Calculated properties

* CaHfPd6 in P4/mmm, #123: r²SCAN colour CIELAB (L*) 80, colour CIELAB (a*) -5, colour CIELAB (b*) -1, colour CIELAB (C*) 5
* Rh2SnSb in Pmn21, #31: r²SCAN interband ε2 (3 eV) 14, interband ε2 (5 eV) 12
* Ba2CdUS5 in Cmc21, #36: r2SCAN+rVV10 mean Bader charge (Ba) 1.49 e, mean Bader charge (Cd) 0.86 e, mean Bader charge (U) 2.10 e, mean Bader charge (S) -1.19 e
* Sc3CoGa3Si2 in P-62m: r²SCAN resistivity times mean free path along worst axis 30.8 ×10⁻¹⁶ Ω m²
* Rb3AuBi2 in C2/c, #15: r2SCAN+rVV10 field gradient Vzz (Bi) 74.4 ×10²¹ V/m², field gradient's asymmetry (Bi) 0.98, quadrupole coupling size (Bi) 759 MHz, highest NQR line (Bi) 116 MHz
* Y3NiRh2 in P-3m1, #164: r²SCAN energy of formation -0.7 eV per atom
* La4BiSb2Se in P2/m, #10: r2SCAN+rVV10 electrons per atom (filled shells, La 5d) 2.0, electrons per atom (filled shells, La 4f) 0.2, band centre from the Fermi level (filled shells, La 4f) -1.91 eV, electrons per atom (filled shells, Bi 6s) 1.5, band centre from the Fermi level (filled shells, Bi 6s) -10.79 eV, electrons per atom (filled shells, Bi 6p) 3.7
* ScHf3Pt12 in P4/mmm, #123: r²SCAN nearest neighbours (Hf–Pt) 2.79 Å, nearest neighbours (Pt–Pt) 2.82 Å, nearest neighbours (Sc–Pt) 2.83 Å
* C6H16Br2GeP2 in C2/c, #15: r2SCAN+rVV10 nearest neighbours (C–H) 1.09 Å, nearest neighbours (C–P) 1.80 Å, nearest neighbours (Ge–P) 2.46 Å, nearest neighbours (Ge–Br) 2.75 Å
* MnSnF6 in P312, #149: r2SCAN+U nearest neighbours (Sn–F) 1.98 Å, nearest neighbours (Mn–F) 2.12 Å
* Sr2YHfO6 in P21/c, #14: r²SCAN states at the Fermi level 0.71 per eV per atom
* Ca2N in R-3m, #166: r2SCAN+rVV10 quadrupole coupling size (N) 0.685 MHz, highest NQR line (N) 0.514 MHz
* TiIrAu in C2/m, #12: r²SCAN nearest neighbours (Ti–Ir) 2.54 Å, nearest neighbours (Ti–Au) 2.82 Å
* Mg2AgAu5 in I4/mmm, #139: r²SCAN mean Bader basin volume (Mg) 5.7 Å³, mean Bader basin volume (Ag) 18.0 Å³, mean Bader basin volume (Au) 21.8 Å³
* C4H12CuN2O4 in P21/c, #14: r2SCAN+rVV10 mean electron mass 8.00 electron masses
* Ti3O4 in Fmm2, #42: r2SCAN+U mean Bader charge (Ti) 1.87 e, mean Bader charge (O) -1.40 e
* SrGeO3 in P21/c, #14: r²SCAN bulk over shear modulus 1.97, longitudinal sound speed 4.47 km/s, transverse sound speed 2.46 km/s, mean sound speed 2.74 km/s, Debye temperature 326 K, minimum lattice thermal conductivity 0.83 W/(m K)
* C2H8AuBrN4S2 in C2/c, #15: r2SCAN+rVV10 nearest neighbours (N–H) 1.01 Å, nearest neighbours (C–N) 1.33 Å, nearest neighbours (C–S) 1.72 Å, nearest neighbours (Au–S) 2.30 Å, nearest neighbours (H–Br) 2.41 Å
* Cs2AgCmBr6 in Fm-3m: r2SCAN+rVV10 computed least direct gap 2.88 eV
* C8H12Cl6N6O2Sn in P-1, #2: r2SCAN+rVV10 shifted to the HSE06 gap onset of direct absorption at 1 per μm 4.06 eV, computed onset above band gap 0.11 eV, onset of direct absorption at 10 per μm 4.41 eV, direct absorption at 589 nm 0.00 per μm, efficiency of an ideal solar cell 0.5 μm thick by direct absorption 0.0 %
* CaCuP4O12 in C2/c, #15: r²SCAN elastic constant (C46) 10.8 GPa
* KHgNiCl6 in C2: r2SCAN+U+rVV10 energy above hull 113 meV/atom, density 3.49 g/cm³, formation energy with spin-orbit coupling -1.014 eV/atom
* Y3AlN in Cmcm, #63: r²SCAN energy of formation -1.0 eV per atom
* Ti2N in P-31m: r²SCAN shear modulus 104 GPa, Young's modulus 267 GPa, Poisson ratio 0.29, density 4.99 g/cm³, hydrostatic bulk modulus 212 GPa, universal anisotropy index 0.22 [observed: Ti2N (P42/mnm): density = 4.91 g/cm³ (X-ray density)]